a-SiO$_2$ slab with a surface OH concentration of 4.1 per nm², reaction O-H* + O-Al(acac)2* → (O)2Al(acac)* + Hacac (later ligand exchange; following O-H* + Al(acac)3 → O-Al(acac)2* + Hacac; the grafted Al is bonded to one O of the surface), simulation cell of area 1.45 nm² / r²SCAN+rVV10 (remark: one patch of a glass that a learned potential made) / highest occupied level of the slab (before the step, relative to vacuum) -6.10 eV / lowest unoccupied level of the slab (before the step, relative to vacuum) -2.33 eV / change in the cell's outward dipole (at the transition state, from the surface before the step) -0.04 e Å / Hirshfeld charge of the reacting H atom (at the transition state) 0.11 e